Computed values

rev-vdW-DF2//r²SCAN+rVV10 run on non-crystalline HfO2 with 6.7 surface OH groups per square nanometer, reaction HfCl4 → HfCl3* + Cl* at a full inhibitor layer of 1,2-ethanedithiol (bound by ethanedithiol + OH* → C2H5S2* + H2O; 3.3 per nm²), less one molecule per cell,, in-plane cell area 1.19 nm² (remark: not checked against measurements; one patch of a glass that a learned potential made; the inhibitors move aside, over an unknown barrier) finished: energy change of reaction from isolated reactants to adsorbed products = -0.99 eV